First-principles data

| compound | system | functional | remark | quadrupole coupling C_Q of ⁷¹Ga [MHz] | field-gradient asymmetry η |
|---|---|---|---|---|---|
| low-density amorphous InGaZnO4 (5.53 g/cm³) | Ga atom (bonded to 4 O; 3.19 Å from the defect) at an O vacancy holding one H (charge -1; as H on metal; the missing O was bonded to 2 In and 1 Ga; nearest metals In at 1.4 Å, In at 2.1 Å, Ga at 2.7 Å, Ga at 3.2 Å and Zn at 3.2 Å) | DFT-r2SCAN | such values missed their lab check; a learned potential made the glass; it may ionize in a larger cell; metals trap two of the electrons, and in HSE06 such forms are almost never as stable as charge +1 | -11.1 | 0.64 |